Relaxed structures from a DFT study of one impact of a neutral 50 eV Ar atom on fluorinated monoclinic HfO2(-111), with 18.3 F per nm²; on a line that passes 1.62 Å from F 0.6 Å above the top and 1.93 Å from F 1.8 Å above the top

They can include metastable forms, forms that only their symmetry keeps from distorting, and reference structures, such as a clean host or a free molecule. Many lattices were held, and may come from another functional. Learned potentials proposed many of the starting structures, and made any amorphous part.

A slab after an impact (48 F, 36 Hf and 48 O atoms), relaxed in r2SCAN with the first 45 atoms held:
132
Lattice="11.8704 0 0 -4.9449 11.0328 0 0 0 24.8" pbc="T T F"
F 9.338 1.95 2.002
F 3.736 5.632 2
F -1.868 9.308 2
F 6.496 1.331 2.55
F 0.893 5.012 2.549
F 7.156 8.689 2.55
F 2.478 2.905 2.79
F 8.741 6.584 2.793
F 3.136 10.257 2.793
F -0.059 2.375 2.91
F 6.208 6.051 2.912
F 0.603 9.726 2.913
F 7.902 3.656 3.112
F 2.297 7.333 3.113
F -3.308 11.009 3.113
F 10.588 0.273 3.436
F 4.982 3.952 3.436
F -0.624 7.63 3.437
O 4.238 0.622 3.831
Hf 9.644 2.478 3.787
O -1.368 4.301 3.831
Hf 4.039 6.155 3.787
O 4.898 7.978 3.832
Hf -1.566 9.832 3.787
Hf 6.326 0.195 4.047
Hf 0.721 3.875 4.045
Hf 6.986 7.552 4.046
Hf 3.796 2.488 4.232
Hf -1.809 6.166 4.234
Hf 4.457 9.844 4.234
F 8.348 0.873 4.5
F 2.743 4.551 4.499
F -2.862 8.229 4.502
Hf 0.484 0.349 4.714
Hf 6.749 4.027 4.713
Hf 1.144 7.705 4.713
F 1.806 2.053 4.871
O 5.873 2.157 4.941
F 8.072 5.729 4.874
O 0.267 5.835 4.941
F 2.467 9.407 4.875
O 6.533 9.512 4.942
O -0.677 2.062 5.205
O 5.588 5.74 5.205
O -0.017 9.419 5.206
O 8.496 3.228 5.46
O 2.89 6.904 5.462
O -2.713 10.584 5.461
O 3.808 2.912 6.175
O -1.795 6.587 6.175
O 4.468 10.266 6.177
O 6.595 0.199 6.478
O 0.991 3.876 6.476
O 7.256 7.557 6.479
O 0.208 0.251 6.824
O 6.471 3.926 6.822
O 0.869 7.607 6.824
Hf 5.499 1.972 7.094
Hf -0.103 5.648 7.091
Hf 6.157 9.329 7.095
O 4.206 0.42 7.29
Hf -0.298 2.312 7.303
O -1.4 4.097 7.285
Hf 5.969 5.988 7.301
O 4.867 7.776 7.29
Hf 0.364 9.666 7.309
O 9.627 1.678 7.532
Hf 8.525 3.463 7.522
O 4.024 5.356 7.531
Hf 2.919 7.143 7.524
O -1.582 9.032 7.528
Hf -2.683 10.821 7.522
Hf 8.336 0.128 7.728
Hf 2.735 3.806 7.726
Hf -2.869 7.48 7.72
O 1.76 1.853 7.997
O 8.023 5.525 7.99
O 2.42 9.206 8.003
O 7.236 1.897 8.336
O 1.633 5.575 8.331
O -3.97 9.255 8.341
O -1.174 6.533 8.65
O 5.084 10.222 8.65
O 4.427 2.858 8.657
O -0.275 2.55 9.363
O 5.99 6.215 9.361
O 0.385 9.898 9.369
O 2.627 0.033 9.633
O 8.898 3.715 9.63
O 3.289 7.387 9.631
O 2.359 3.626 9.884
O -3.243 7.294 9.861
O 3.015 10.977 9.887
F 0.159 0.05 9.983
F 6.431 3.712 9.991
F 0.823 7.396 9.986
Hf 1.477 1.762 10.096
Hf 7.744 5.433 10.094
Hf 2.133 9.11 10.107
F 6.155 8.565 10.337
F 5.5 1.2 10.378
F -0.1 4.884 10.37
Hf 4.432 3.282 10.598
Hf -1.175 6.953 10.59
Hf 5.09 10.634 10.593
Hf 7.517 1.897 10.816
Hf 1.914 5.583 10.813
Hf -3.688 9.262 10.763
O 9.611 1.472 11.002
O 4.005 5.155 11.001
O -1.597 8.827 10.98
Hf -1.422 3.302 11.068
Hf 4.85 6.981 11.06
Hf -0.767 10.658 11.088
F 3.244 1.817 11.408
F -2.366 5.5 11.405
F 3.907 9.172 11.406
F 0.346 2.148 11.712
F 6.609 5.81 11.706
F 0.998 9.503 11.721
F 2.703 7.077 11.945
F -2.895 10.725 11.945
F 5.746 2.864 12.043
F 8.32 3.379 11.954
F 0.142 6.54 12.034
F 6.412 10.21 12.024
F 7.379 0.78 12.332
F 1.783 4.472 12.333
F 8.023 8.111 12.251
F 4.464 0.109 12.89
F -1.1 3.816 12.854
F 5.156 7.472 12.854
